DFT results

According to GGA-PBEsol, ZnCoO2 [P3m1] (under biaxial strain of +1.2% in the (0001) plane) has a net spin moment of 0.7 μ_B/atom.
At the DFT-LDA level, TaKO2S [P4/mmm] (at p = 20 GPa) shows a calculated band gap of 0.5 eV.
According to PBE+D3(BJ), BiAsTe2 [P3m1] has a bulk modulus B of 47 GPa.
According to GGA-PBEsol, AlLuYN3 [Imm2] (at p = 4 GPa) (remark: doubtful) has a m_e* of 0.26 mₑ.
At the GFN1-xTB (tight binding) level, ordered Sn0.375Si0.125Ge0.5 [P3m1] (under biaxial strain of -0.5% in the (11-20) plane) shows a strain-induced change in total energy of 0.195 meV per atom and an avg. in-plane stress (+ = tension) of -0.308 GPa.
At the PBE+U level, AlVO3 [Pnma] shows a highest spin moment of any atom of 1.949 μB.
At the r²SCAN level, ordered Si1.5Ge0.5C [Cc] shows an a-axis lattice constant of 5.809 angstrom, a length of lattice vector b of 10.09 angstrom, a lattice parameter c of 5.736 angstrom, a mass density of 3.775 g/cc, a mean distance to the closest neighbouring atom of 1.979 angstrom and a β (conventional cell) of 108.7 deg.
According to PW91, ordered SrTi0.5Zr0.5O3 [P4/mmm] has a calculated band gap of 1.8 eV.
According to r²SCAN+D3(BJ), ScHO2 [Cmc21] (at p = 6 GPa) (remark: without LO-TO splitting) has a highest optical phonon frequency at Γ of 2949 cm⁻¹.
According to r²SCAN, NiScSb [F-43m] (same cell size and shape as HoNiSb) has a highest spin moment of any atom of 0.000 μB.
At the GFN1-xTB (tight binding) level, Cu5FBr4 [I4/mmm] shows a calculated smallest valence-to-conduction band gap at the same k-point of 0.821 eV.
According to DFT-LDA, PdTl2Si2 [P-3m1] has a mass density of 9.040 g/cc, a mean distance to the closest neighbouring atom of 2.577 angstrom, an a-axis lattice constant of 3.727 angstrom, a lattice parameter c of 8.726 angstrom and a mean distance between the thallium site and the 7 closest atoms of 2.943 angstrom.
At the GGA-PBE level, ordered Sr0.5Ca0.5CuBi2 [P4mm] shows a mass density of 8.242 g/cc, a mean distance to the closest neighbouring atom of 3.032 angstrom, an a-axis lattice constant of 4.623 angstrom, a lattice parameter c of 10.28 angstrom and a mean distance between the copper site and the 4 closest atoms of 2.766 angstrom.
At the GGA-PBE level, Al4AgNiCo2 [Pmmm] (uniaxially strained by -1.5% along [100]) shows a net spin moment of 0.1 μ_B/atom.
At the GGA-PBEsol level, Mg3F2Br4 [I4/mmm] (under biaxial strain of +1.2% in the (001) plane) shows a hole effective mass m_h* harmonically averaged over directions of 1.355 mₑ, a strain-induced change in total energy of 1.237 meV per atom and an avg. in-plane stress (+ = tension) of 0.710 GPa.
At the GGA-PBEsol level, Ga2NAs [Cm] (same cell size and shape as Ga2NP) shows a mean distance to the closest neighbouring atom of 2.046 angstrom and a mean distance between the arsenic site and the 4 closest atoms of 2.358 angstrom.
According to PW91, B12PbSn [P4/mmm] (at p = 12 GPa) has a calculated band gap of 0.9 eV.
According to r²SCAN+D3(BJ), GeI4 [P-43m] has a mass density of 4.261 g/cc, a mean distance to the closest neighbouring atom of 2.517 angstrom, an a-axis lattice constant of 6.092 angstrom and a mean distance between the germanium site and the 4 closest atoms of 2.517 angstrom. Measurements on GeI4 (cubic, Pa-3) find a density of 4.32 g/cm³.
At the GGA-PBEsol level, CsW2O6 [Fd-3m] (+2% biaxial strain in the (001) plane, other dimensions held) shows a strain-induced change in total energy of 10.87 meV per atom and an avg. in-plane stress (+ = tension) of 5.753 GPa.
At the GGA-PBE level, BaSrGe2S6 [P-6m2] shows a mass density of 3.964 g/cc, a mean distance to the closest neighbouring atom of 2.607 angstrom, an a-axis lattice constant of 6.738 angstrom, a lattice parameter c of 5.994 angstrom and a mean distance between the germanium site and the 6 closest atoms of 2.417 angstrom.
According to PET-OMat-S (machine-learned potential), VNbAsP [Imm2] (remark: without LO-TO splitting) has a highest optical phonon frequency at Γ of 365 cm⁻¹.
According to PET-MAD-S 1.6 (machine-learned potential), ordered Sn0.125Si0.875C [R3m] (remark: without LO-TO splitting) has a highest optical phonon frequency at Γ of 922 cm⁻¹.
According to DFT-LDA, 1T-HfSe2 [P-3m1] ((0001) biaxial strain, ε_∥ = +3%, ε_⊥ = 0) (remark: without LO-TO splitting) has a highest optical phonon frequency at Γ of 205 cm⁻¹.
According to GGA-PBE, ordered ZnIn0.5Al1.5O4 [Cm] (+2% [100] uniaxial strain, lateral dimensions fixed) (remark: doubtful) has a hole effective mass m_h* harmonically averaged over directions of 1.972 mₑ.